Q: What does r2SCAN+rVV10 give for a loss peak (mostly the bend of OH bonded to Hf and Si) in the infrared difference spectrum (after less before, reacting groups only, field normal to the surface, 20 cm-1 line width) of the step O-HfCl3* + iPrOH → O-HfCl2(OiPr)* + HCl (earlier: HfCl4 binds at O-H and loses Cl as HCl) on α-cristobalite SiO$_{2}$(101) with a single-silanol density of 4.9 nm⁻² (lateral cell size 1.6 nm²) (remark: not checked against measurements; the product may have lower forms)?
A: The infrared intensity lost (per cell, as that of one line of the same height) is 110 km/mol.